Gd3BSb [Pm-3m, cubic] / r2SCAN meta-GGA / bulk modulus 63 GPa
WOsB6 [Imm2] / DFT (PBE) / magnetization M 0.0 μ_B/atom
Ti5Sn2Se12 [C2/m, monoclinic] / r2SCAN+rVV10 / cell volume per atom 25 A^3/atom
HfVNiB6 [Pmma, orthorhombic] / r2SCAN meta-GGA / formation energy from the elements -0.6 eV per atom
WBeB [Pnma, orthorhombic] / r2SCAN meta-GGA / shear modulus G 187 GPa / tensile modulus 457 GPa
K3ReO2(CN)4 [P-1, triclinic] / r2SCAN meta-GGA / formation energy from the elements -0.6 eV per atom
OsSbTe [P21/c, monoclinic] / DFT (PBE) / magnetization M 0.0 μ_B/atom
Li2ZrCl6 [P-31m, trigonal] / r2SCAN meta-GGA / cell volume per atom 22 A^3/atom
BaSn [Cmcm, orthorhombic] / r2SCAN+rVV10 / magnetization M 0.0 μ_B/atom
Pd2AuHg [Fm-3m, cubic] / DFT (PBE) / cell volume per atom 17 A^3/atom
LuCo2Be2 [I4/mmm] / DFT (PBE) / ρ 8.20 g/cm3 / ΔE vs. competing phases 28 meV/atom / cohesive energy Ec 4.57 eV per atom / electronic density of states at the Fermi level N(EF) 0.39 per eV per atom
Li4MoO5 [P-1, triclinic] / r2SCAN meta-GGA / calculated direct band gap 3.19 eV